First-principles data

## monoclinic ZrO2 (space group P21/c), N on O's site, charge +2, spin 1/2, on the O site with 3 Zr at a mean 2.09 Å, about C1 symmetry, nucleus: Zr with 7 O at 2.07 to 2.30 Å, 3.13 Å from the atom with the most spin
PBEsol on HSE06 geometries results
remark: the isotropic part is numerically unsure by about 3 MHz; the isotropic part lacks core polarization
⁹¹Zr Fermi contact term A_iso: -14.7 MHz